Q: What does r²SCAN+D3(BJ) give for Ti4SnSe10 (space group P-3m1)?
A: The heat of formation is -1.11 eV/atom.